Calculated properties

Within r²SCAN+rVV10, the reaction C8H17S* + H2 → OctSH + H* at a full inhibitor layer of 1-octanethiol (bound by OctSH → C8H17S* + ½ H2; 5.6 per nm²) on bare TiN(100) (1.78 nm² cell) (remark: this method missed its lab check on layers' densities and losses; a higher saddle may lie on the way) is found to have an E$_{TS}$ relative to the separated reactants of 1.07 eV and a maximum activation energy from any minimum along the reaction path of 0.56 eV.

The reaction N-H* + RuO4 → N-RuO3(OH)* (with one of the surface's N pulled off it and onto the Ru in the product's settled form) on aminated monoclinic HfO2(001), with 3.8 bridging NH2 and 3.8 bridging OH per nm² (1.06 nm² cell) was studied in optB88-vdW//r²SCAN+rVV10 (remark: r2SCAN+rVV10 missed its lab check on barriers; the slab has a lower form), where its E$_{TS}$ relative to the separated reactants equals 0.74 eV.

Within optB88-vdW//r²SCAN+rVV10, the reaction AlHMe2 → AlMe2* + H* (AlHMe2 = hydridodimethylaluminium) at a full inhibitor layer of aniline (bound by aniline → C6H6N* + ½ H2; 5.4 per nm²) on clean (111) facet of Cu (lateral cell area: 1.48 nm²) (remark: not checked against measurements; a lower path may exist; an inhibitor lifts off the surface, over an unknown barrier; includes a rearrangement of the surface; the inhibitors move aside, over an unknown barrier; the top may be a constrained point on the way into the layer) is found to have an E$_{TS}$ relative to the separated reactants of 0.08 eV.

The reaction [C4H9S]* + Si(OH)(OtBu)3 → OH* + [C4H9S]Si(OtBu)3 (Si(OH)(OtBu)3 = tris(tert-butoxy)(hydroxy)silane) at a full inhibitor layer of butanethiol (bound by BuSH → C4H9S* + ½ H2; 5.7 per nm²), less one molecule per cell, on clean (0001) facet of Ru (lateral cell area: 1.57 nm²) was studied in optB88-vdW//r²SCAN+rVV10 (remark: not checked against measurements; a surface atom is drawn up, over an unknown barrier; an inhibitor lifts off the surface, over an unknown barrier; from a constrained structure, not a true saddle), where its E$_{TS}$ relative to the separated reactants equals 5.96 eV and its surface reaction barrier starting from the adsorbed state equals 7.00 eV.